| compound | symmetry | case | method | result |
|---|---|---|---|---|
| hexagonal YbHgSn | P63mc | (0001)-plane biaxial strain: +2% | r2SCAN-L | strain energy 6.677 meV/atom; average in-plane normal stress (+ tensile, − compressive) 2.281 GPa |
| tetragonal Ga2S2Te | I41md | ε_[100] = +3%, uniaxial | WC | strain energy 3.346 meV/atom; uniaxial stress (+ tensile, − compressive) 1.501 GPa |
| tetragonal TaNbCo2Si2 | P-4m2 | (001) plane strained biaxially by +1.5%, remaining dimensions unchanged | r2SCAN+rVV10 | strain energy 9.893 meV/atom; average in-plane normal stress (+ tensile, − compressive) 7.117 GPa |
| tetragonal W5Mo4 | I4/mmm | (100)-plane biaxial strain: -1% | EAM (force field) | strain energy 5.362 meV/atom; average in-plane normal stress (+ tensile, − compressive) -5.455 GPa |
| tetragonal GeSi3 | I-42d | ε_[100] = +1.5%, uniaxial | DFT-LDA | strain energy 1.678 meV/atom; uniaxial stress (+ tensile, − compressive) 1.808 GPa |
| rhombohedral Ca3SiO5 | - | ε_[0001] = -0.5%, uniaxial | r²SCAN | strain energy 0.158 meV/atom; uniaxial stress (+ tensile, − compressive) -0.740 GPa |
| rhombohedral Ca2AsPS6 | R3 | (0001)-plane biaxial strain: -1% | rVV10 | strain energy 1.352 meV/atom; average in-plane normal stress (+ tensile, − compressive) -0.896 GPa |
| rhombohedral Cs4ZnP2 | R-3m | (0001)-plane biaxial strain: +1.6% | r²SCAN | strain energy 2.131 meV/atom; average in-plane normal stress (+ tensile, − compressive) 0.480 GPa |
| rhombohedral Sc2CS | R3m | (0001)-plane biaxial strain: +1% | vdW-DF | strain energy 2.261 meV/atom; average in-plane normal stress (+ tensile, − compressive) 2.679 GPa |
| rhombohedral InGa4P2As3 | R3m | (0001)-plane biaxial strain: -1.2% | MACE-MPA-0 (machine-learned potential) | strain energy 3.141 meV/atom; average in-plane normal stress (+ tensile, − compressive) -1.805 GPa |
| tetragonal BaSrCa2Sb2O | I4mm | (001)-plane biaxial strain: -2.4% | SevenNet-0 (machine-learned potential) | strain energy 7.082 meV/atom; average in-plane normal stress (+ tensile, − compressive) -1.631 GPa |
| tetragonal KCuCl2 | I-42d | (001)-plane biaxial strain: -0.75% | r2SCAN+D4 | strain energy 0.508 meV/atom; average in-plane normal stress (+ tensile, − compressive) -0.463 GPa |